Computed values

## CH$_3$OH* dissociation into CH$_3$* and OH* on Ru(0001)
harmonic transition-state theory on optB88-vdW//rev-vdW-DF2 results
remark: the same calculation in rev-vdW-DF2 missed its lab check on barriers
base-10 logarithm of the forward reaction rate constant in s⁻¹ at 200 °C: -3.1
base-10 logarithm of the forward reaction rate constant in s⁻¹ at 300 °C: -0.2
base-10 logarithm of the forward reaction rate constant in s⁻¹ at 400 °C: 1.9
300 °C reverse rate constant per site at unit coverages, log10(k/s⁻¹): -7.9
log10 of the reaction probability per gas-surface collision at 300 °C: -9.8

## reaction CH$_3$OH* + F* → CH$_3$O* + HF* on the Mo(111) surface
harmonic transition-state theory on r2SCAN+rVV10//rev-vdW-DF2 results
remark: the same calculation in rev-vdW-DF2 missed its lab check on barriers; a lower minimum lies just before the saddle
log10 of the forward rate constant in s⁻¹ at 200 °C, per site at unit coverages: 9.7
log10 of the forward rate constant in s⁻¹ at 300 °C, per site at unit coverages: 10.2
log10 of the forward rate constant in s⁻¹ at 400 °C, per site at unit coverages: 10.5